Calculated properties

Sc2DyRb3Te6 [C2/m] by r2SCAN+rVV10 => electric field gradient Vzz at Sc -0.13 ×10²¹ V/m², η of the EFG at Sc 0.53, modulus of the scandium nuclear quadrupole coupling e²Qq/h 0.691 MHz, position of the highest-frequency peak in the scandium NQR spectrum 0.144 MHz